{"formula": "face-centered cubic Ir(111) with one adsorbed Ta atom in each surface cell", "case": "surface cell area 102 Å²", "xc": "r²SCAN", "mean Ir-Ta bond length between added atoms and the substrate [Å]": 2.39}